First-principles data

RPBE-D3//r2SCAN+rVV10 run on BF₃ adsorbate on a hydroxylated monoclinic HfO₂(-111) surface with terminal and bridging OH coverages of 2.3 and 2.3 per nm², respectively, coverage 0.76 × 10¹⁴ cm⁻², molecular state (remark: not checked against measurements) finished: Ead (negative values indicate attraction to the surface) = -1.33 eV
r2SCAN+rVV10 run on AlCl₃ adsorbed on F-terminated Si(111), with one F on each top Si atom, coverage 0.87 × 10¹⁴ cm⁻², molecular state (remark: not checked against measurements; an idealized termination; counts from the monomer, though the vapour can be largely dimers) finished: Ead (negative values indicate attraction to the surface) = -0.59 eV
ωB97M-V//r2SCAN+rVV10 run on SnCl₄ adsorption complex on OH-covered amorphous SiO₂, with 4.1 OH groups/nm², coverage 0.69 × 10¹⁴ cm⁻², molecular state (remark: the same calculation in r2SCAN+rVV10 missed its lab check; one small patch, and a learned potential made the glass; the surface is metastable, as it has a lower form) finished: Ead (negative values indicate attraction to the surface) = -0.75 eV
r2SCAN+rVV10 run on EtOH adsorbed on bare rutile SnO2(110), coverage 0.78 × 10¹⁴ cm⁻², molecular state (remark: depends on the slab's thickness) finished: Ead (negative values indicate attraction to the surface) = -2.04 eV
optB88-vdW//rev-vdW-DF2 run on CH₃ on the (0001) surface of ruthenium precovered with 13.8 oxygen atoms per nm², lateral cell area: 1.02 nm² (remark: the same calculation in rev-vdW-DF2 missed its lab check on clean surfaces) finished: adsorption energy, with more negative values meaning stronger binding = -1.08 eV, change in E_ads with respect to the pristine surface (positive = less strongly bound) = 1.26 eV
rev-vdW-DF2//r2SCAN+rVV10 run on atomic O adsorbed on bare amorphous InGaZnO4, coverage 0.86 per nm² (remark: not checked against measurements; one small patch, and a learned potential made the glass; a bond of the surface opens) finished: Ead (negative values indicate attraction to the surface) = -2.78 eV, adsorption energy using one-half the total energy of free O₂ as the zero = 0.30 eV
ωB97M-V//r2SCAN+rVV10 run on trisilylamine adsorbed on a free monolayer of MoS2, coverage 0.72 per nm², intact (remark: not checked against measurements) finished: Ead (negative values indicate attraction to the surface) = -0.61 eV
vdW-DF2 run on 1,3-dimethylimidazol-2-ylidene adsorbed on bare Mo(110), coverage 0.89 × 10¹⁴ cm⁻², molecular state (remark: the same calculation in r2SCAN+rVV10 missed its lab check) finished: Ead (negative values indicate attraction to the surface) = -1.87 eV
rev-vdW-DF2 run on Al(dmap)Cl2 adsorbed on Al-terminated θ-CuAl2(001), dmap: 1-dimethylamino-2-propoxide (remark: this method missed its lab check) finished: adsorption energy, with more negative values meaning stronger binding = -1.85 eV, formation energy (against Al(s), CH4(g), H2O(g), NH3(g), HCl(g) and H2(g)) = -1.35 eV
RPBE//rev-vdW-DF2 run on HI adsorbed on the Ni/Si termination of NiSi(111) (remark: the same calculation in rev-vdW-DF2 missed its lab check; some starts fell apart, so it may be short-lived) finished: adsorption energy, with more negative values meaning stronger binding = 0.06 eV
HSE06-D3//r2SCAN+rVV10 run on Hf(OiPr)4 adsorbed on β-Si3N4(0001) with 6.0 F and 6.0 NH per nm², coverage 0.67 × 10¹⁴ cm⁻², molecular state (remark: not checked against measurements; counts from the monomer, though the vapour can be largely dimers) finished: Ead (negative values indicate attraction to the surface) = -1.19 eV
r2SCAN+rVV10 run on Hf(OMe)4 adsorbed on TiN(111), with a full layer of O in the places of the next N, coverage 1.08 × 10¹⁴ cm⁻², molecular state (remark: not checked against measurements; an idealized termination; counts from the monomer, though the vapour can be largely dimers; at best metastable, as a reacted form is lower in r2SCAN+rVV10; a bond of the surface opens) finished: Ead (negative values indicate attraction to the surface) = -1.60 eV
rev-vdW-DF2//r2SCAN+rVV10 run on Si(OEt)4 adsorbed on hydroxylated anatase TiO2(001), with 4.7 terminal OH per nm², coverage 0.78 × 10¹⁴ cm⁻², molecular state (remark: not checked against measurements; the real surface's reconstruction is left out) finished: Ead (negative values indicate attraction to the surface) = -1.27 eV
HSE06-D3//r2SCAN+rVV10 run on hexafluorobutadiene adsorbed on bare α-Al2O3(0001), coverage 0.73 × 10¹⁴ cm⁻², molecular state (remark: not checked against measurements) finished: Ead (negative values indicate attraction to the surface) = -1.26 eV
optB88-vdW//rev-vdW-DF2 run on NO adsorbed on N-terminated ε-TaN(10-11) (remark: the same calculation in rev-vdW-DF2 missed its lab check) finished: adsorption energy, with more negative values meaning stronger binding = -4.46 eV, formation energy referenced to gas-phase NH₃, H₂O and H₂ = -0.36 eV
vdW-DF2 run on AsH₃ adsorbed on Ir(111)-(2×2)-O with 0.25 ML O in fcc hollows, coverage 0.98 × 10¹⁴ cm⁻², molecular state (remark: not checked against measurements) finished: Ead (negative values indicate attraction to the surface) = -0.99 eV
RPBE-D3//r2SCAN+rVV10 run on C2H4 adsorbed on fluorinated wurtzite ZnO(10-10), with 11.9 F per nm², coverage 0.75 per nm², intact (remark: not checked against measurements; the surface is metastable, as it has a lower form; a bond of the surface opens) finished: Ead (negative values indicate attraction to the surface) = -0.63 eV
HSE06-D3//r2SCAN+rVV10 run on Mo(NMe2)4 adsorbed on diamond(100)-(2×1), with one H on each dimer atom, coverage 0.99 × 10¹⁴ cm⁻², molecular state (remark: not checked against measurements) finished: Ead (negative values indicate attraction to the surface) = -0.67 eV
vdW-DF2 run on HfCp(NMe2)3 adsorbed on bare Ti(0001), coverage 0.84 per nm², intact (remark: the same calculation in r2SCAN+rVV10 missed its lab check; at best metastable, as a reacted form is lower in r2SCAN+rVV10) finished: Ead (negative values indicate attraction to the surface) = -1.52 eV
r2SCAN+rVV10 run on adsorbed TMA on the clean NiAl (110) facet, coverage 1.08 × 10¹⁴ cm⁻², molecular state (remark: this method missed its lab check; counts from the monomer, though the vapour can be largely dimers) finished: Ead (negative values indicate attraction to the surface) = -1.06 eV
optB88-vdW//rev-vdW-DF2 run on SiHCl₃ adsorbate on Cu(111) (remark: the same calculation in rev-vdW-DF2 missed its lab check) finished: adsorption energy, with more negative values meaning stronger binding = -0.49 eV, formation energy referenced to gas-phase HCl, SiH₄ and H₂ = -2.99 eV
rev-vdW-DF2 run on C₂H₄ adsorbed on the clean Co(0001) surface, coverage 1.19 × 10¹⁴ cm⁻², molecular state (remark: the same calculation in r2SCAN+rVV10 missed its lab check) finished: Ead (negative values indicate attraction to the surface) = -1.10 eV
RPBE-D3//r2SCAN+rVV10 run on ZnEt2 adsorbed on bare Cu2O(111), coverage 0.81 × 10¹⁴ cm⁻², molecular state (remark: not checked against measurements; at best metastable, as a reacted form is lower in r2SCAN+rVV10) finished: Ead (negative values indicate attraction to the surface) = -1.82 eV
optB88-vdW//rev-vdW-DF2 run on N₂ on the (111) surface of rhodium precovered with 6.0 nitrogen atoms per nm², lateral cell area: 1.01 nm² (remark: the same calculation in rev-vdW-DF2 missed its lab check on clean surfaces; the layer has a lower arrangement that the search missed) finished: adsorption energy, with more negative values meaning stronger binding = -0.57 eV, change in E_ads with respect to the pristine surface (positive = less strongly bound) = 0.06 eV
r2SCAN+rVV10//rev-vdW-DF2 run on IrH(PF3)4 adsorbed on Si-terminated IrSi(011) (axes b < a < c) precovered with 5.1 Cl per nm², lateral cell area: 1.57 nm² (remark: the same calculation in rev-vdW-DF2 missed its lab check on clean surfaces) finished: adsorption energy, with more negative values meaning stronger binding = -0.53 eV
ωB97M-V//r2SCAN+rVV10 run on SiH₃(NiPr₂) on Ge(100)-(2×1) with each dimer atom capped by a single Cl, coverage 0.78 × 10¹⁴ cm⁻², molecular state (remark: not checked against measurements; at best metastable, as a reacted form is lower in r2SCAN+rVV10) finished: Ead (negative values indicate attraction to the surface) = -0.47 eV
r2SCAN+rVV10//rev-vdW-DF2 run on SiH₃N(CH₃)₂ adsorbed on the Co/Si termination of CoSi(100) (remark: the same calculation in rev-vdW-DF2 missed its lab check; some starts fell apart, so it may be short-lived; the slab's lower magnetic state isn't used) finished: adsorption energy, with more negative values meaning stronger binding = -2.34 eV, E_f (vs. CH₄(g), NH₃(g), SiH₄(g), H₂(g)) = -0.49 eV
rev-vdW-DF2 run on AlH2(EtCp) adsorbed on Al-terminated RuAl(100) (remark: this method missed its lab check) finished: adsorption energy, with more negative values meaning stronger binding = -2.63 eV, formation energy with Al(s), CH₄(g) and H₂(g) as reference states = 5.09 eV
ωB97M-V//r2SCAN+rVV10 run on O₂(ads) on surface-fluorinated monoclinic-phase ZrO₂(-111) with 18.0 F per 100 Å², coverage 0.75 × 10¹⁴ cm⁻², molecular state (remark: not checked against measurements; the surface is metastable, as it has a lower form) finished: Ead (negative values indicate attraction to the surface) = -0.17 eV